Simulation summary

Q: What does transition-state theory on optB88-vdW//r2SCAN+rVV10 (no better than guessing on published processes) give for the initial uptake of Hf(NO3)4 after the inhibitor acetylacetone (enol) (100 Pa; a full layer wherever it stays) on pair of bare Cu(111) and, as its reference, amorphous SiO₂ with 4.1 OH/nm² (precursor gas at 10 Pa) (remark: r2SCAN+rVV10 missed its lab check on sticking probabilities; first steps on ideal surfaces, not a film's selectivity; one patch of a glass that a learned potential made; the slab has a lower form; this approach missed its lab check on selectivity; uptake on Cu(111) may be too high)?
A: The base-10 logarithm of the uptake rate on Cu(111) relative to SiO₂ at 250 °C is 2.4 and the base-10 logarithm of the uptake rate on Cu(111) relative to SiO₂ at 350 °C is 3.0.

Q: What does detailed balance with unit sticking on r2SCAN+rVV10//rev-vdW-DF2 give for Al(CH₃)₂F* on Rh(211) (remark: the same calculation in rev-vdW-DF2 missed its lab check on binding energies; some starts fell apart, so it may be short-lived; the slab's lower magnetic state isn't used)?
A: The common logarithm of the desorption rate coefficient k_des in s⁻¹ at 200 °C is -11.5, the common logarithm of the desorption rate coefficient k_des in s⁻¹ at 300 °C is -6.5 and the common logarithm of the desorption rate coefficient k_des in s⁻¹ at 400 °C is -3.0.

Task: estimate the PBE0-D3(BJ) result for the gas-phase reaction AlMe2(OSiH3) → AlMe(OSiH3) + Me.
Answer: interatomic distance from aluminum to the carbon atom of the leaving ligand in the reactant 1.946 Å, total Mayer-Wiberg bond order to the leaving ligand 0.81, relaxed force constant of the dissociating bond 234 N/m, atoms-in-molecules (AIM) charge on the leaving ligand in the reactant -0.75 e and electronic dissociation energy to unrelaxed fragments 386 kJ/mol

Task: estimate the r²SCAN result for an In atom dissolved interstitially in amorphous SiO₂ (charge state 0, averaged over the lowest-energy site in each cell) (remark: a learned potential made the glass).
Answer: Bader partial charge of indium 0.15 e and net spin moment 1 Bohr magnetons

Task: estimate the r2SCAN+rVV10 result for layered hexagonal (held flat) GaN with Gd on 4.17% of the cation sites (stress-free, one quasi-random Ga46Gd2N48 cell).
Answer: cell volume divided by the number of cation sites 22.70 Å³ and unit-cell c/a ratio 1.415

Task: estimate the ωB97M-V without VV10//ωB97X-D3(BJ) result for gaseous TaCl4(NHtBu) (name: (tert-butylamido)tetrachlorotantalum).
Answer: μ_tot 4.45 D

Q: What does r2SCAN on HSE06 geometries give for a pair made of a missing oxygen atom and aluminum at the titanium position in rutile (titanium(IV) oxide) (charge 0, spin 1/2, about C1 symmetry, nucleus: Ti with 6 O at 1.86 to 2.04 Å, 2.8 Å from the atom with the most spin) (remark: hardly checked against measurements for such a metal; much of the isotropic part may be the PAW potential's error; the orbital term is left out, and may be large; in a test radical the isotropic part was over 25% off the all-electron value)?
A: The A_iso(⁴⁷Ti) is 3.18 MHz.

Q: What does r2SCAN+rVV10 give for a nonpolar o-phase (Pbcn) ZrO₂ (100) film with 8 layers of metal ions and vacuum on both sides (indexed with a = 5.0 Å, b = 5.6 Å, c = 5.2 Å, no adsorbates) (remark: not checked against measurements; the Pbcn crystal isn't quite a minimum; it may have no barrier to the lower form; only metastable)?
A: The cation interlayer distance d_1,2, counted from the surface and averaged over the two sides of the slab is 2.208 Å, the cation interlayer distance d_2,3, counted from the surface and averaged over the two sides of the slab is 2.615 Å, the cation interlayer distance d_3,4, counted from the surface and averaged over the two sides of the slab is 2.376 Å and the cation interlayer distance d_4,5, counted from the surface and averaged over the two sides of the slab is 2.594 Å.

Q: What does RPBE give for the fcc Cu(111) / 3 atomic planes of N-terminated rock-salt TiN(111) / hcp Ru(0001) junction (listed from the bottom up, matched at 13:9:12 surface cells, strained by up to 2.5%, each crystal's close-packed rows turned from the last one's by 14° then 30°) (remark: the same calculation in r2SCAN missed its lab check; an idealized interface)?
A: The Dupré work of adhesion WA between TiN and the Cu beneath it is 1.23 J m⁻² and the Wa of the upper Ru/TiN interface is 4.10 J m⁻².

Task: estimate the RPBE//rev-vdW-DF2 result for the reaction CH2C(O)CHCHCH* → CH2C(O)CHCCH* + H* on Mo(110) (remark: not checked against measurements).
Answer: energy of reaction with all species adsorbed separately -0.47 eV

Q: What does r2SCAN with semicore states give for an O atom (bonded to 2 In and 2 Zn at 1.93 to 2.22 Å) in amorphous In-Ga-Zn-O (In:Ga:Zn = 2:1:2) (pristine, quenched model 3) (remark: such values missed their lab check; a learned potential made the glass)?
A: The oxygen-17 quadrupolar coupling C_Q is -1.45 MHz.

Task: estimate the r2SCAN+rVV10 result for wurtzite GaN with Gd on 33.3% of the cation sites ((0001) film at +2% biaxial strain, one quasi-random Ga32Gd16N48 cell) (remark: not checked against measurements).
Answer: electromechanical coupling factor kt² 10.6 %

Task: estimate the HSE06 + transition-state theory with r2SCAN prefactors result for missing oxygen atom in amorphous In-Ga-Zn oxide with In, Ga and Zn in the atomic ratio 1:4:1 (realization no. 3 of the 174-atom cell) (remark: a learned potential made the glass; not checked against measurements).
Answer: Ea from an Arrhenius fit of the defect diffusivity over 100–400 °C, charge state +2 1.54 eV and common logarithm of the pre-exponential diffusion constant D₀ in cm² s⁻¹, charge state +2, 100 to 400 °C -0.6

Task: estimate the HSE result for carbon at the oxygen position in monoclinic hafnium(IV) oxide in No. 14 (lowest formation energy configuration for each q) (remark: not checked against measurements).
Answer: relaxation volume at charge +1, Fermi level at the top of the valence band 2.3 Å³ and relaxation volume at charge +1, Fermi level at the bottom of the conduction band 2.4 Å³

Task: estimate the r2SCAN+rVV10 result for a vacant O site near the interface of orthorhombic-phase Hf₀.₅Zr₀.₅O₂(100) on amorphous SiO₂ (5.0 Å into the amorphous SiO2 from interface 1, total charge 0, reaction: Si-Si + H2O → Si-OH + H-Si) (remark: one path at one site in one model; may include a change elsewhere in the stack; the products have a lower arrangement; the start differs between HSE06 and r2SCAN; not checked against measurements).
Answer: reaction energy -1.30 eV

Q: What does HSE06 on r2SCAN geometries give for an In atom (neighbours O at 2.03, 2.14, 2.18 and 2.25 Å; nearest metal Zn at 2.96 Å; 1.88 Å from the defect) with the most spin in its sphere at an O vacancy (charge +1; the missing O was bonded to 2 In and 2 Zn; nearest metals In at 1.9 Å, In at 2.2 Å, Zn at 2.4 Å, Zn at 3.1 Å and Zn at 3.6 Å) in amorphous InGaZnO4 of low density (5.53 g/cm³) (remark: not checked against measurements; a learned potential made the glass; this method's Ga and In couplings were 30 to 70% too small in two measured radicals; the isotropic part lacks core polarization; this form is never the stable one in HSE06)?
A: The isotropic hyperfine constant A_iso of ¹¹⁵In is 2801 MHz, the principal ¹¹⁵In hyperfine coupling constant of least magnitude is 2721 MHz, the ¹¹⁵In hyperfine coupling tensor principal component (intermediate in magnitude) is 2724 MHz and the principal hyperfine parameter Aii of ¹¹⁵In (largest in magnitude) is 2957 MHz.

Task: estimate the RPBE result for moly disilicide (MoSi₂) in No. 139 (C11b crystal, shear plane (013), shear direction [100], cell otherwise free to relax).
Answer: shear stress based on instantaneous area at a shear strain γ of 1.4% 2.63 GPa, shear stress based on instantaneous area at a shear strain γ of 3.5% 6.53 GPa, shear stress based on instantaneous area at a shear strain γ of 7% 12.7 GPa, shear stress based on instantaneous area at a shear strain γ of 10.5% 18.2 GPa, shear stress based on instantaneous area at a shear strain γ of 14% 22.7 GPa and shear stress based on instantaneous area at a shear strain γ of 17.5% 25.8 GPa

Q: What does transition-state theory with Eckart tunneling on PBE0-D3(BJ)//ωB97X-D3(BJ) give for the gas-phase ligand exchange SiHCl3 + AlCl3 → SiCl4 + AlHCl2 (remark: not checked against measurements)?
A: The log10 of the high-pressure-limit rate constant (cm³ molecule⁻¹ s⁻¹) at 100 °C is -25.2, the log10 of the high-pressure-limit rate constant (cm³ molecule⁻¹ s⁻¹) at 200 °C is -23.0, the log10 of the high-pressure-limit rate constant (cm³ molecule⁻¹ s⁻¹) at 300 °C is -21.6 and the log10 of the high-pressure-limit rate constant (cm³ molecule⁻¹ s⁻¹) at 400 °C is -20.6.

Task: estimate the PBEsol on HSE06 geometries result for the model's 56 O atoms bonded to two Si in the amorphous SiO2 in a stack of SiO₂/GaN(11̄00) (remark: atoms' shifts narrowly missed their lab check; one small model of the interface).
Answer: site-averaged O 1s XPS binding energy shift from the mean peak position inside the amorphous SiO₂ (initial-state approximation) 0.08 eV, min. initial-state O 1s CLS (vs. a-SiO₂ interior average) -0.41 eV and maximum initial-state O 1s core-level shift relative to the mean line inside the amorphous SiO₂ 0.54 eV

Q: What does ωB97X-D3(BJ) give for gaseous NsBu2⁻ (singlet, anion of: di-sec-butylaminyl radical)?
A: The r_min(C–H bond) is 1.101 Å, the maximum C–H bond length is 1.130 Å, the length of the shortest C-C bond is 1.526 Å, the maximum carbon-carbon bond distance is 1.552 Å and the carbon–nitrogen bond length is 1.427 Å.

Task: estimate the ωB97M-V//ωB97X-D3(BJ) result for the gas-phase dissociation BCl2(NHtBu)⁻ → BCl(NHtBu) + Cl⁻ (remark: not checked against measurements; the ion is at best metastable; a dipole-bound anion wouldn't show in this basis).
Answer: energy of dissociation at 0 K 0.94 eV

Task: estimate the r2SCAN-D4//ωB97X-D3(BJ) result for cleavage of the CrBr₂–O bond in gas-phase CrOBr₂ (remark: not checked against measurements).
Answer: bond dissociation energy at 0 K 5.21 eV

Q: What does r2SCAN-D4//ωB97X-D3(BJ) give for gaseous Ta(NEt)Cl3 (name: trichloro(ethylimido)tantalum) (remark: not checked against measurements)?
A: The vertical ionisation energy (VIE) is 9.40 eV, the IE_ad is 8.89 eV, the vertical electron affinity (VEA) is 0.64 eV, the AEA is 1.04 eV and the anion VDE is 1.63 eV.

Q: What does r2SCAN-D4//ωB97X-D3(BJ) give for the gas-phase ligand exchange Rh(CH2CHCH2)(CO)2 + BH3 → RhH(CO)2 + BH2CH2CHCH2 (remark: not checked against measurements)?
A: The enthalpy change at 298 K from the separated reactants to the singlet activated complex of step 2 of 2 is -30.5 kJ/mol.